Calculated properties

Task: estimate the GGA-PBEsol result for tetragonal InPt<sub>2</sub>U<sub>2</sub>(100) (space group P4/mbm) (11.5 Å thick) (remark: not the ground state).
Answer: net moment 0.9 μB per atom

Q: What does GGA-PBEsol give for a (110) thin film of CoRh (around 9 Å thick, {100} surface in the parent cubic setting, substitutional Ni on the outermost Co sites)?
A: The net moment is 0.8 μB per atom.

Q: What does GGA-PBEsol give for hexagonal Co<sub>5</sub>Ni(10-10) (space group P-62m) (14.8 Å thick)?
A: The net moment is 1.5 μB per atom.

Q: What does WC give for the (100) surface of VGa3 (space group I4/mmm) (5.5 Å film) (remark: doubtful: the cell may not be fully relaxed)?
A: The net moment is 0.2 μB per atom.

Task: estimate the r²SCAN result for orthorhombic trimanganese silicide (space group Pmmn).
Answer: net moment 1.3 μB per atom

Task: estimate the AM05 result for LaCrS3 (space group Pnma).
Answer: net moment 0.6 μB per atom

Task: estimate the r²SCAN result for a two-dimensional (2D) nanosheet of monoclinic CrS<sub>6</sub>V<sub>2</sub> (space group C2/m) (1L).
Answer: net moment 0.5 μB per atom

Task: estimate the BLYP result for tetragonal FeIr<sub>2</sub>Pt(100) (space group I-4m2) (7.6 Å thick).
Answer: net moment 0.9 μB per atom

Task: estimate the r2SCAN+D3(BJ) result for a sheet of VTeSe4 (space group C2/m) (3 layers).
Answer: net moment 0.2 μB per atom

Task: estimate the r²SCAN result for Ca6VO8 (space group Fm-3m).
Answer: net moment 0.1 μB per atom

Q: What does GGA-PBEsol give for tetragonal AlMn<sub>5</sub>Nb<sub>4</sub>(110) (space group P4/mmm) (4.3 Å thick)?
A: The net moment is 0.6 μB per atom.

Q: What does r²SCAN give for the (110) surface of VCo3Ga2 (space group P4/mmm) (5.7 Å film) (remark: doubtful)?
A: The net moment is 0.2 μB per atom.

Task: estimate the SOGGA result for Cu2Sb-type MnAlGe (space group P4/nmm).
Answer: net moment 0.6 μB per atom
In the lab, it shows a saturation moment per atom of 0.567 μB (Cu2Sb type, spontaneous moment).

Q: What does HSE give for trigonal Co<sub>5</sub>Fe<sub>6</sub>Ni(10-10) (space group P-3m1) (10.3 Å thick)?
A: The net moment is 2.5 μB per atom.

Q: What does GGA-PBEsol give for hexagonal Ge<sub>6</sub>Ni<sub>6</sub>V(10-11) (space group P6/mmm) (11.3 Å thick)?
A: The net moment is 0.2 μB per atom.

Task: estimate the vdW-DF2 result for triclinic CoMnPtV (space group P-1) (remark: doubtful).
Answer: net moment 0.7 μB per atom

Q: What does r²SCAN give for a (10-10) thin film of AgCl<sub>6</sub>Tl<sub>2</sub>V (slab thickness of about 12 Å, indexed in the ordered cell, Cl atoms nearest the surface replaced with I)?
A: The net moment is 0.2 μB per atom.

Task: estimate the GGA-PBEsol result for L12 Mn<sub>3</sub>Sb(111) (space group Pm-3m) (8.7 Å thick).
Answer: net moment 1.6 μB per atom

Task: estimate the HSE result for the (010) surface of LiNd2O3H (space group Immm) (3.6 Å film).
Answer: net moment 0.9 μB per atom

Q: What does HSE give for the (110) surface of Co2PdNi2 (space group I4/mmm) (7.2 Å film) (remark: doubtful: the cells may be in different spin or electronic states, so their differences needn't come from the stated change)?
A: The net moment is 1.2 μB per atom.

Task: estimate the GGA-PBEsol result for a (100) film of ZrVSb (about 8 Å thick (on the ordered crystal's own axes), with Bi for the outermost Sb).
Answer: net moment 0.1 μB per atom

Q: What does r2SCAN+rVV10 give for rhombohedral CrKTe<sub>2</sub> (space group R-3m)?
A: The net moment is 0.8 μB per atom.

Q: What does HISS give for the (110) surface of Y2V2O7 (space group C2/m) (16.0 Å film)?
A: The net moment is 0.2 μB per atom.

Q: What does GGA-PBEsol give for DyCuAs2 (space group P4/nmm) (remark: doubtful: the run may have ended in a false, metastable or unconverged electronic or spin state)?
A: The net moment is 1.2 μB per atom.